First-principles data

When monoclinic Ni₄CoSi₁₀ [C2/m] (+1.5% uniaxial strain along [010]) is calculated with MACE-MPA-0 (machine-learned potential), the E(ε) − E(0) is 1.485 meV per atom and the uniaxial stress σ (positive in tension) is 2.375 GPa.